Calculated properties

1. PtSi (F-43m): rVV10 density of states within about 0.2 eV of the Fermi energy 0.422 states/eV per atom, average band velocity magnitude at EF 9.270 10⁵ m/s, ΔE relative to Pnma 162.7 meV atom⁻¹